First-principles data

FeGe2 (space group I4/mcm) (+2.4% biaxial strain in the (110) plane) was studied in HSE06 (remark: doubtful), where its minimum optical phonon frequency ω_min at the Γ point (imaginary modes negative) equals -431.9 cm⁻¹.
Ni3Ga2Ge (space group P-3m1) was studied in SevenNet-0 (machine-learned potential), where its minimum optical phonon frequency ω_min at the Γ point (imaginary modes negative) equals 57.07 cm⁻¹.
Within PBEsol, AgRhSnS4 (space group Imma) is found to have a minimum optical phonon frequency ω_min at the Γ point (imaginary modes negative) of 72.62 cm⁻¹.
MgNbVO2F8 (space group Cm) was studied in r2SCAN+D3(BJ), where its minimum optical phonon frequency ω_min at the Γ point (imaginary modes negative) equals 42.45 cm⁻¹.